Computed values

bare non-crystalline InGaZnO₄, surface Zn atom (bonded to 3 O, and to S of the adsorbate; 1.5 Å below the adsorbate-free surface's top heavy atom; one of 2 alike) beside reacted H2S (split into SH (on Zn) and H (on O)), surface coverage 0.86 nm⁻²
functional: PBEsol ΔSCF on r2SCAN+rVV10 geometries
remark: its lab check passed, but had no case like this; one small patch, and a learned potential made the glass; other products may be lower
core-level Zn 2p3/2 binding-energy shift (relative to the substrate's own line): 0.31 eV

CH2CC adsorbed on W(110)
functional: rev-vdW-DF2
net Bader charge on the adsorbate: -1.49 e
work function change on adsorption (one adsorbate per 1.14 nm²): -0.11 eV
highest harmonic wavenumber of the adsorbate: 3070 cm-1

corundum (Al₂O₃), Bi dopant on an Al site, lowest-energy configuration for each charge state
functional: HSE06 hybrid DFT
remark: not checked against measurements
lowest principal value of the elastic dipole (positive if it expands the crystal) (charge 0): 18.3 eV
middle principal value of the elastic dipole (positive if it expands the crystal) (charge 0): 31.8 eV
highest principal value of the elastic dipole (positive if it expands the crystal) (charge 0): 31.8 eV

isolated system of one neutral neon atom and one neutral tin atom, most stable electronic state found, E = 0 for the dissociated atoms
functional: scalar-relativistic PBE0
remark: not checked against measurements
interaction energy (1.8 Å apart): 2.662 eV
interaction energy (2 Å apart): 1.219 eV
interaction energy (2.2 Å apart): 0.558 eV
interaction energy (2.4 Å apart): 0.248 eV
interaction energy (2.6 Å apart): 0.102 eV
interaction energy (2.8 Å apart): 0.035 eV

α-cristobalite SiO₂(101) surface with a single-silanol density of 4.9 nm⁻², reaction O-SiMe3* + NH2 → O-SiMe2(CH2)* + NH3 (hydrogen abstraction by a radical; following O-H* + SiMe3(NMe2) → O-SiMe3* + HNMe2; the grafted Si is bonded to one O of the surface), A = 1.63 nm² per surface cell
functional: r2SCAN+rVV10
remark: not checked against measurements
adsorption energy before reaction (negative if bound): -0.50 eV
reaction energy (from the separated reactants to the separated products): -0.36 eV
reaction energy (from the separated reactants to the adsorbed products, before desorption): -0.52 eV
desorption energy of the gaseous product: 0.16 eV

Al(acac) adsorbed on Ru(10-15), acac: acetylacetonate
functional: optB88-vdW//rev-vdW-DF2
remark: the same calculation in rev-vdW-DF2 missed its lab check
formation energy (against Al(s), CH4(g), H2O(g) and H2(g)): 0.47 eV

amorphous Ga2O3, H atom (neighbours Ga at 1.57 Å (which has 3 O), Ga at 2.17 Å (4 O); nearest O at 2.40 and 2.50 Å) at interstitial H (charge -1; as H on metal; nearest metals Ga at 1.6 Å, Ga at 2.2 Å, Ga at 2.5 Å, Ga at 2.6 Å and Ga at 3.2 Å)
functional: r2SCAN meta-GGA
remark: such values missed their lab check, which had only other elements; a learned potential made the glass; usually not the lowest form at this charge; includes a lasting rearrangement of the glass
quadrupole coupling C_Q of ²H: 0.074 MHz
field-gradient asymmetry η: 0.22

the gas-phase ligand exchange Pt(CH3)3Cp + AlH3 → PtH(CH3)2Cp + AlH2(CH3)
functional: ωB97M-V//ωB97X-D3(BJ)
remark: not checked against measurements
transition-state enthalpy at 298 K (relative to the separated reactants, singlet path, step 2 of 2): -14.8 kJ/mol

gas-phase ion-pair formation e⁻ + Me2C=CH2 → CH3C(CH2)2⁺ + H⁻ + e⁻, parent molecule: isobutene
functional: B2GP-PLYP-D3(BJ)//ωB97X-D3(BJ)
remark: not checked against measurements
thermochemical threshold energy at 0 K: 10.95 eV

amorphous In-Ga-Zn oxide (In:Ga:Zn = 10:1:1), O atom (bonded to 4 In at 2.20 to 2.44 Å), defect-free, quenched sample 2
functional: LAK on r2SCAN geometries
remark: such values missed their lab check; a learned potential made the glass; the sign means little, as η is near 1
quadrupole coupling C_Q of ¹⁷O: 2.45 MHz

cubic AlP, point defect Ru_Al
functional: r2SCAN with HSE06 band edges
highest stable charge: 1 e
lowest stable charge: -1 e

N on O's site in a stack of amorphous HfO2 and amorphous SiO2 between TiN(001) electrodes with 1.7 more O per nm², site 2.1 Å from the electrode's outer plane (interface 2, amorphous SiO₂), 1 Si + 1 Ti neighbours, 8.6×10¹³ /cm²
functional: HSE06 hybrid DFT
remark: one site in one model; only its sign was checked against measurements
shift of the electron barrier (positive if the effective work function rises): 0.12 eV

antipolar orthorhombic (Pbca) Hf0.5Zr0.5O2 with La on 6.25% of the cation sites and compensating vacancies on 1.56% of the O sites, stress-free, one quasi-random Hf15Zr15La2O63 cell
functional: DFT (PBEsol)
remark: not checked against measurements
shortest edge of the pseudocubic cell: 5.036 Å
middle edge of the pseudocubic cell: 5.103 Å
longest edge of the pseudocubic cell: 5.260 Å

stack of α-In2Se3 (fourfold side down), α-In2Se3 (fourfold side up) and α-In2Se3 (fourfold side down) (bottom to top) in AbBcA BcAaB AbBcA stacking, stacking listed bottom to top, anions in uppercase
functional: r2SCAN+rVV10
remark: not checked against measurements
valence band maximum relative to the vacuum above (at 0.30 of the way from Γ to M): -6.665 eV
share of the valence band maximum on layer 1 from the bottom: 50 %
share of the valence band maximum on layer 2 from the bottom: 50 %
share of the valence band maximum on layer 3 from the bottom: 0.00 %
conduction band minimum relative to the vacuum above (at Γ): -5.803 eV
share of the conduction band minimum on layer 1 from the bottom: 15 %

rutile GeO2 (P42/mnm), Ag on Ge's site, in its lowest form at each charge
functional: DD-r2SCAN
remark: not checked against measurements
transition level above valence band (0/-1): 1.90 eV
pressure coefficient of the transition level's height above the valence band (0/-1): 11 meV/GPa
pressure coefficient of the transition level's depth below the conduction band (0/-1): 41 meV/GPa

a-GaZnO (Ga:Zn = 5:1), O atom (bonded to 3 Ga; 3.74 Å from the defect) at interstitial H (charge -1; as a hydroxyl; nearest metals Ga at 2.3 Å, Zn at 2.8 Å, Ga at 3.0 Å, Ga at 3.1 Å and Ga at 3.1 Å)
functional: LAK on r2SCAN geometries
remark: such values missed their lab check; a learned potential made the glass; metals trap two of the electrons, and in HSE06 such forms are almost never as stable as charge +1
quadrupole coupling C_Q of ¹⁷O: 6.54 MHz

fluorine incorporated in place of oxygen in an amorphous oxide of In, Ga and Zn in the atomic ratio 2:1:2, E_F = E_CBM, μ referenced to ½F₂ and ½O₂
functional: r2SCAN meta-GGA
remark: a learned potential made the glass; not checked against measurements; some sites trap no further electrons; some of its traps are shallow in r2SCAN, and may ionise in a larger cell
standard deviation over sites of the formation energy (charge -1): 0.48 eV

SiC (P6₃mc), (0001) cleavage through a layer of interstitial H, 4H stacking, 2 H per primitive (1×1) surface cell (24.4 per nm²), neutral supercell, separated between atomic planes initially 1.89 Å apart, one half ending in Si and the other in C
functional: r2SCAN meta-GGA
remark: may depend on the slab's thickness; the guests by themselves already part the crystal; on a k-mesh that may miss the band edges
theoretical band gap (rigidly separated, far apart): 2.41 eV

amorphous SiBCN with 8% H (modelled as Si28B24N54C8H10), one HF molecule, at one cell's bottleneck, in a ring of 5 Si, 4 B, 1 C and 8 N atoms, centred 1.73 Å from the nearest atom of the undisturbed glass, closest contact F to H 1.79 Å
functional: transition-state theory on r2SCAN+rVV10
remark: not checked against measurements; the glass is a bond-switching model; for the intact gas, which may also react with the glass; uncertain by an order of magnitude or more; a real film may be far more permeable
log10 of the permeability in mol/(m s Pa) (that cell's, dilute gas, 200 °C): -12.9
log10 of the permeability in mol/(m s Pa) (that cell's, dilute gas, 400 °C): -13.4

an isolated pair of neutral Zn and Sr atoms, lowest electronic state found, classical scattering by the repulsive part of the potential, by centre-of-mass energy
functional: scalar-relativistic LDA
remark: not checked against measurements
momentum-transfer cross section (at 100 eV): 4.05 Å²
momentum-transfer cross section (at 300 eV): 2.47 Å²
momentum-transfer cross section (at 1000 eV): 1.38 Å²
momentum-transfer cross section (at 3000 eV): 0.728 Å²

interstitial O in amorphous In-Ga oxide (In:Ga = 1:1), at a site where it rests at charge 0 as a peroxide ion, with O bonded to Ga at 2.00 Å, In at 2.16 Å, and O bonded to In at 2.22 Å, In at 2.34 Å, In at 2.53 Å
functional: DD-PBE0
remark: a learned potential made the glass; not checked against measurements, and a related check on crystals missed; a single hole may be bound too weakly; one site in one model
effective correlation energy U: -0.84 eV

gas-phase reaction P(NiPr2)3 → P(NHiPr)(NiPr2)2 + propene
functional: transition-state theory on ωB97M-V//PBE0-D3(BJ)
remark: not checked against measurements
log10 of the high-pressure rate constant in s⁻¹ (200 °C): -16.7
log10 of the high-pressure rate constant in s⁻¹ (300 °C): -11.4
log10 of the high-pressure rate constant in s⁻¹ (400 °C): -7.7

a-GaZnO (Ga:Zn = 2:1), Zn atom (bonded to 5 O; 3.71 Å from the defect) at an O vacancy holding one H (charge +1; as H on metal; the missing O was bonded to 2 Ga and 1 Zn; nearest metals Ga at 1.8 Å, Zn at 2.2 Å, Ga at 2.8 Å, Ga at 3.1 Å and Ga at 3.3 Å)
functional: r2SCAN meta-GGA
remark: such values missed their lab check; a learned potential made the glass
quadrupole coupling C_Q of ⁶⁷Zn: 22.1 MHz
field-gradient asymmetry η: 0.46

gas-phase reaction CH2CHCHCH2 → CH2CCCH2 + H2
functional: PBE0-D3(BJ)
remark: not checked against measurements
reaction enthalpy at 298 K: 216.3 kJ/mol
reaction entropy at 298 K and 1 bar: 121 J/(mol K)

gas-phase TS for protolytic formation of Co(HCOO)(CO)₃ from Co(CH₂CHCH₂)(CO)₃ and HCOOH with release of CH₃CHCH₂, triplet pathway
functional: ωB97X-D3(BJ)
Co-C distance (breaking bond): 2.26 Å
Co-C Mayer bond order (breaking bond): 0.95
H-O distance (breaking bond): 1.16 Å
H-O Mayer bond order (breaking bond): 0.55
Co-O distance (forming bond): 2.26 Å
Co-O Mayer bond order (forming bond): 0.28

a free-standing (101) film of 5 cation layers cut from tetragonal (P42/nmc) Hf0.5Zr0.5O2, indexed on a 3.6 × 3.6 × 5.2 Å cell, Hf and Zr in alternate planes, with 1 HF taken up on each face per 45 Å² cell
functional: r2SCAN+rVV10
remark: not checked against measurements; sensitive to the arrangement of H
mean bond length of OH bound to 2 cations (at the face with the lower vacuum level): 2.25 Å
mean Bader charge of OH bound to 2 cations (at the face with the lower vacuum level): -0.70 e

bcc Nb, Al–vacancy pair moving on the Nb sublattice, path: the lowest for long-range travel
functional: r2SCAN meta-GGA
remark: a rival form or path lies close; an unconfirmed saddle; the same calculation in PBEsol missed its lab check
lowest principal value of the saddle's elastic dipole less the ground state's orientation average (positive if it expands the crystal): -3.0 eV
middle principal value of the saddle's elastic dipole less the ground state's orientation average (positive if it expands the crystal): 3.9 eV
highest principal value of the saddle's elastic dipole less the ground state's orientation average (positive if it expands the crystal): 3.9 eV

Ni(cyclo[CCHCHCHCH])(NO) adsorbed on Si-terminated NiSi2(111)
functional: r2SCAN+rVV10//rev-vdW-DF2
remark: the same calculation in rev-vdW-DF2 missed its lab check
formation energy (against Ni(s), CH4(g), NH3(g), H2O(g) and H2(g)): 8.59 eV

isolated system of one neutral magnesium atom and one neutral iron atom, lowest state found, E_int/V_nn, with V_nn the nuclear repulsion energy
functional: scalar-relativistic r2SCAN
remark: not checked against measurements
screening function (1.6 Å apart): 0.00167
screening function (1.8 Å apart): 0.000729
screening function (2 Å apart): 0.000153
screening function (2.2 Å apart): -0.000169
screening function (2.4 Å apart): -0.000314

ordered Ge₀.₂₅Si₀.₇₅ (P-4m2), point defect Ru_Si, ordered alloy, Wyckoff position 1c with 4 Si neighbors at an average distance of 2.36 Å, chemical potentials of the pure elements
functional: r2SCAN with HSE06 band edges
remark: not checked against measurements
formation energy with Fermi level in mid gap: 0.81 eV
most stable charge with Fermi level in mid gap: 0.00 e

pristine Mo(110), reaction GaMe3 → GaMe2* + Me* (GaMe3 = trimethylgallium) at a full inhibitor layer of (dimethylamino)trimethylsilane (bound by SiMe3(NMe2) → SiC5H14N* + ½ H2; 2.0 per nm²), less one molecule per cell,, A = 1.54 nm² per cell
functional: r2SCAN+rVV10
remark: not checked against measurements
reaction energy (from the separated reactants to the adsorbed products): -2.88 eV

beta-Si₃N₄ (P6₃/m), point defect Cᵢ, charge +1, spin 1/2, about C1 symmetry, nucleus: C with 2 N at 1.36 to 1.50 Å and 1 Si at 1.82 Å, part of the defect and with the most spin
functional: r2SCAN on HSE06 geometries
remark: in a test radical the isotropic part was over 25% off the all-electron value
isotropic ¹³C hyperfine coupling a: 157 MHz
axial ¹³C hyperfine coupling b (A∥ = a + 2b): 74.8 MHz